Crystal; Symmetry; Method; Formation energy [eV per atom]
CuPt2Sc4; No. 166; r²SCAN; -0.89
F5RbU; No. 14; r2SCAN+U; -3.81
Cs2PuV3F12; C2/m; r2SCAN+U; -3.35
BaO4Pu2; No. 227; r²SCAN; -3.25
AgBr6CsSe; No. 149; r2SCAN+rVV10; -0.59
Ag2Cl6LaTl; No. 146; r2SCAN+rVV10; -1.59
AuBa6PtRh2; No. 146; r²SCAN; -0.42
CsCrPuO6; Imma; r²SCAN; -2.27
HfMg2MnO6; No. 146; r2SCAN+U; -2.91
BaBr5KMn; No. 15; r2SCAN+U+rVV10; -1.82
GaHf3N; No. 63; r²SCAN; -1.13
BrCsF4; No. 71; r²SCAN; -1.75
Am2NO; No. 166; r²SCAN; -2.10
Mn4NiTa5; No. 123; r²SCAN; -0.11
Bi2TaTi8; No. 12; r²SCAN; -0.12
Cl4F2K2Pu; No. 12; r2SCAN+rVV10; -2.70
InLa4Zn; No. 12; r²SCAN; -0.34
La3NO2; No. 70; r²SCAN; -2.61
AgAuIn; No. 129; r²SCAN; -0.11
AgF6HfK; No. 149; r²SCAN; -3.21
Mg2Ni3Sn; No. 166; r²SCAN; -0.20
Cu3La3Ni; No. 12; r²SCAN; -0.20
AlHf2Ti; No. 51; r²SCAN; -0.20
AgCaSn2; No. 139; r²SCAN; -0.35